Computed values

gaseous WOS, name: oxosulfidotungsten / G0W0@ωB97X-D3(BJ)//ωB97X-D3(BJ) (remark: not checked against measurements; a ground state's spin is unsure; spin-contaminated) / ionization energy of occupied level 1, counted from the highest, degenerate levels grouped 8.6 eV / ionization energy of occupied level 2, counted from the highest, degenerate levels grouped 10.1 eV / ionization energy of occupied level 3, counted from the highest, degenerate levels grouped 10.9 eV / ionization energy of occupied level 4, counted from the highest, degenerate levels grouped 11.7 eV / ionization energy of occupied level 5, counted from the highest, degenerate levels grouped 13.2 eV / ionization energy of occupied level 6, counted from the highest, degenerate levels grouped 13.7 eV
CH₃CH₂CH₂CH on a tetragonal MoSi₂(110) surface terminated by both Mo and Si atoms / RPBE//rev-vdW-DF2 (remark: the same calculation in rev-vdW-DF2 missed its lab check) / formation energy referenced to gas-phase CH₄ and H₂ 3.53 eV
rutile GeO2 (P42/mnm) with Nb on 4.17% of the Ge sites (1.5×10²¹ cm⁻³), periodic array of neutral dopants, at the undoped r2SCAN lattice, no spin-orbit coupling / HSE06 on r²SCAN geometries (remark: not checked against measurements) / centre energy of the second-lowest majority-spin Nb d band in the conduction band relative to Ev 5.62 eV / bottom of the second-lowest majority-spin Nb d level in the conduction band above the valence band edge 5.59 eV / highest energy of the second majority-spin Nb d-like level from the bottom in the conduction band above the top of the valence band 5.65 eV / electron occupancy of the next-to-lowest majority-spin Nb d level lying in the conduction band 0.0 % / share on Nb of the second-lowest majority-spin Nb d level in the conduction band 80 %
Ir at a Σ = 13 (510)[001] symmetric tilt GB in body-centred cubic Mo, substituting on the most open Mo site, one solute atom per 0.76 nm² / r2SCAN (remark: this method missed its lab check) / energy of the segregated solute minus that of the solute on a substitutional site in bulk Mo -0.58 eV
vapor-phase conversion of Al(CH₃)₃ to Al(CH₃C(O)O)(CH₃)₂ by protonolysis with CH₃C(O)OH (byproduct CH₄) / r²SCAN-D4//ωB97X-D3(BJ) / enthalpy of reaction at 298 K -227.5 kJ mol⁻¹
Si(111) surface with every top-layer Si capped by one OH, after 7.8 OH per nm² are exchanged for F, removal of one surface atom as SiF(g), 1.15 nm² cell / rev-vdW-DF2//r²SCAN+rVV10 (remark: not checked against measurements; an upper bound) / lowest removal energy found among the sites, with any ligands supplied by the surface 5.43 eV
4H-SiC (space group P6₃mc, No. 186), carbon on the silicon site adjacent to sulfur replacing carbon, 4H polytype, charge +1, spin 1/2, on the hexagonal site of C and the quasi-cubic site of Si, about Cs symmetry, nucleus: C with 4 Si at 1.88 to 1.90 Å, 4.38 Å from the atom with the most spin / DD-PBE0 on HSE06 geometries / isotropic ¹³C hyperfine coupling constant 17.3 MHz / b(¹³C) (where A∥ = a + 2b) 1.51 MHz / integrated spin magnetization in the atom's Voronoi volume 0.015 electrons
amorphous In-Ga-Zn oxide (In:Ga:Zn = 3:1:1), O atom (bonded to 4 In; 3.15 Å from the defect) at an O vacancy holding one H (charge -1; as H on metal; the missing O was bonded to 3 In and 1 Zn; nearest metals In at 2.0 Å, Zn at 2.2 Å, In at 2.3 Å, In at 2.3 Å and Ga at 3.0 Å) / r2SCAN (remark: not checked against measurements; a learned potential made the glass; it may ionize in a larger cell; metals trap two of the electrons, and in HSE06 such forms are almost never as stable as charge +1; includes a lasting rearrangement of the glass; without the cell's charged background, about 0.2 eV higher per unit of positive charge; with the core hole its sign may differ) / initial-state O 1s core-level binding energy shift relative to the O average in the defect-free film 0.27 eV / change in the atom's initial-state O 1s binding energy on introducing the defect -0.02 eV
reaction Rh(CH2CHCH2)* → Rh* + CH2CHCH2* on Al/Rh-terminated RhAl(110) precovered with 3.0 I per nm², 1.01 nm² cell / harmonic transition-state theory on rev-vdW-DF2 (remark: this method missed its lab check on clean surfaces' barriers; DFT didn't follow the whole path) / decadic logarithm of the forward rate coefficient in s⁻¹ at 200 °C 0.8 / decadic logarithm of the forward rate coefficient in s⁻¹ at 300 °C 3.0 / decadic logarithm of the forward rate coefficient in s⁻¹ at 400 °C 4.6 / base-10 logarithm of the per-site reverse rate constant in s⁻¹ at 300 °C and unit coverages 4.7
a-InGaZnO (In:Ga:Zn = 1:1:4), O atom (bonded to 1 Ga and 3 Zn; 3.00 Å from the defect) at an O vacancy (charge 0; the missing O was bonded to 3 Zn; nearest metals Zn at 1.6 Å, Zn at 1.7 Å, Zn at 2.1 Å, Zn at 3.0 Å and Zn at 3.0 Å) / HSE06 on r²SCAN geometries (remark: such values missed their lab check; a learned potential made the glass) / NQCC C_Q for ¹⁷O -2.75 MHz
amorphous ternary oxide containing indium and gallium in a mole ratio of 3 to 1, O atom (neighbours In at 2.13 Å (which has 6 O), In at 2.21 Å (6 O), In at 2.31 Å (6 O), In at 2.64 Å (7 O)), defect-free, quenched sample 8, 1 eV broadening, energy scale calibrated to ZnO's measured peak / r²SCAN with half a core hole (remark: not checked against measurements; a learned potential made the glass) / O K-edge σ_abs at peak 1 of 2 1.22 Mb / X-ray absorption cross-section σ at the 2nd of 2 O K-edge peaks 0.96 Mb
amorphous ternary oxide containing indium and gallium in a mole ratio of 1 to 1, O atom (bonded to 4 Ga at 1.89 to 2.17 Å), defect-free, quenched sample 5 / r2SCAN (remark: such values missed their lab check; a learned potential made the glass) / NQCC C_Q for ¹⁷O 3.05 MHz / η (EFG) 0.41